N<sub>2</sub>H<sub>4</sub> on CH<sub>2</sub>CHCH<sub>2</sub>/Rh(211) at a precoverage of 2.8 CH<sub>2</sub>CHCH<sub>2</sub>/nm² (1.07 nm² cell) was studied in rev-vdW-DF2, where its shortest bond from adsorbate N to surface Rh equals 2.13 Å, its longest N-H bond length within the adsorbate equals 1.04 Å and its N-N bond length within the adsorbate equals 1.47 Å.